Computed values

compound; case; theory; remark; Mo 3d5/2 XPS peak position on a Fermi-referenced binding-energy scale calibrated with one measured line [eV]; ΔBE(Mo 3d5/2) vs. the substrate peak [eV]; Mo 3d5/2 initial-state shift vs. the substrate line [eV]; final-state contribution to the Mo 3d5/2 core-level shift relative to the substrate peak [eV]
adsorbate-free Mo(110); "surface Mo atom (bonded to H and 10 Mo, and to Si of the adsorbate; level with the adsorbate-free surface's top heavy atom) beside reacted Si(nPr)(OMe)3 (split into C5H13O2Si (on Mo) and CH3O (on Mo)), coverage 0.65 × 10¹⁴ cm⁻²"; r²SCAN ΔSCF on r²SCAN+rVV10 geometries; "its lab check passed, but had no case like this; other products may be lower"; 227.62; -0.28; -0.16; -0.12